[SevenNet-0+D3(BJ) (machine-learned potential)] GaBrI2 (P-1): average volume per atom = 37.6 A^3/atom
[rMS-RPBEl] Y3Au2Ga (P4/mmm), under uniaxial strain of +0.75% in the [100] direction: average volume per atom = 23.3 A^3/atom